Calculated properties

Li3Se4 (space group P-1, #2)
functional: r²SCAN+rVV10
crystallographic density Dx: 3.69 g/cm^3
crystal binding energy relative to isolated atoms: 3.07 eV per atom

Al4GeSSe3 (space group P1, #1)
functional: r²SCAN+rVV10
crystallographic density Dx: 3.52 g/cm^3
E_compound − E_competing phases: 7 meV per atom
crystal binding energy relative to isolated atoms: 4.18 eV per atom

Ba3H6ORu (space group P4/mbm, #127)
functional: r²SCAN
crystallographic density Dx: 5.55 g/cm^3
crystal binding energy relative to isolated atoms: 3.68 eV per atom

ordered BeGe0.5Si0.5P2 (space group Pc, #7)
functional: r²SCAN
crystallographic density Dx: 2.95 g/cm^3
E_compound − E_competing phases: 1 meV per atom
crystal binding energy relative to isolated atoms: 4.11 eV per atom

GeMoSi (space group P4/nmm, #129)
functional: r²SCAN
crystallographic density Dx: 7.26 g/cm^3
E_compound − E_competing phases: -6 meV per atom
crystal binding energy relative to isolated atoms: 5.04 eV per atom
DOS at the Fermi level: 0.12 per eV per atom

C2HfN4 (space group Pnnm, #58)
functional: r²SCAN+rVV10
crystallographic density Dx: 4.18 g/cm^3
E_compound − E_competing phases: 88 meV per atom
crystal binding energy relative to isolated atoms: 6.50 eV per atom

DyNiSn (space group Pnma, #62)
functional: r²SCAN
crystallographic density Dx: 9.38 g/cm^3
E_compound − E_competing phases: -43 meV per atom
DOS at the Fermi level: 0.53 per eV per atom

MgRh2S4 (space group Fd-3m)
functional: r²SCAN
crystallographic density Dx: 4.60 g/cm^3
E_compound − E_competing phases: 33 meV per atom
crystal binding energy relative to isolated atoms: 4.38 eV per atom

CuHfInS3 (space group Cmcm, #63)
functional: r²SCAN
crystallographic density Dx: 5.99 g/cm^3
E_compound − E_competing phases: 38 meV per atom
crystal binding energy relative to isolated atoms: 4.69 eV per atom

Ba7Be4O26PbTi7 (space group Cm, #8)
functional: r²SCAN
crystallographic density Dx: 5.86 g/cm^3
E_compound − E_competing phases: 45 meV per atom
crystal binding energy relative to isolated atoms: 6.28 eV per atom

IrSi (space group P2_13, #198)
functional: r²SCAN
crystallographic density Dx: 13.81 g/cm^3
E_compound − E_competing phases: 131 meV per atom
crystal binding energy relative to isolated atoms: 6.50 eV per atom
DOS at the Fermi level: 0.07 per eV per atom
measured: IrSi (Pnma): density 13.1 g/cm³

Au2SbAsTe2 (space group Cc)
functional: r²SCAN+rVV10
crystallographic density Dx: 9.00 g/cm^3
E_compound − E_competing phases: 6 meV per atom
crystal binding energy relative to isolated atoms: 3.16 eV per atom